| Formula | Space group | Case | Theory | Strain energy [meV/atom] | Uniaxial normal stress (compression negative) [GPa] |
|---|---|---|---|---|---|
| SiO<sub>2</sub> | P6<sub>4</sub>22 | -1.2% uniaxial strain along [1-100] | non-SCC DFTB (tight binding) | 0.715 | -1.453 |